Computed values

| formula | system | method | remark | binding energy per atom against free atoms (positive if bound) [eV] |
|---|---|---|---|---|
| Sn_3 cluster on TiN(111) with NH at 100% of the next-layer N sites | minimum-energy configuration found, non-reacted with the surface | PBEsol | the same calculation in r2SCAN+rVV10 missed its lab check; the program warned about an electronic state; an idealized termination | 2.33 |